Calculated properties

r²SCAN predicts that the magnesium–chlorine complex (Mg_Ga–Cl_O) in monoclinic gallium(III) oxide (charge 0, on the Ga site with 6 O at 1.94 to 2.07 Å and the O site with 3 Ga at 1.84 to 1.94 Å) (remark: such values missed their lab check, which had only other elements) has a ΔE_B(Ga 2p) w.r.t. perfect bulk (initial-state approx., 1 atom, 2.6 Å from defect center) of 0.39 eV, a ΔE_B(Ga 2p) w.r.t. perfect bulk (initial-state approx., 1 atom, 3.0 Å from defect center) of 0.79 eV, a gallium 2p initial-state core-level shift (CLS) in binding energy with respect to the pristine crystal, for the one atom with the lower value among 2 inequivalent types 3.8 Å from the center of the defect of -0.23 eV and an initial-state ΔE_B(Ga 2p) w.r.t. perfect crystal (one atom at r = 3.8 Å from defect center, higher-valued of 2 site types at this r) of -0.15 eV. r²SCAN predicts that the zinc–silicon complex (Zn_Ga–Si_Ga) in gallium nitride (GaN) (charge 0) (remark: such values missed their lab check, which had only other elements) has an initial-state chemical shift of the Ga 2p binding energy with respect to the defect-free host, averaged over 4 atoms located 2.7 Å from the center of the defect of 0.05 eV, a ΔE_B(Ga 2p) w.r.t. perfect bulk (initial-state approx., 1 atom, 3.6 Å from defect center) of -0.18 eV and an initial-state chemical shift of the Ga 2p binding energy with respect to the defect-free host, averaged over 3 atoms located 4.2 Å from the center of the defect of 0.23 eV.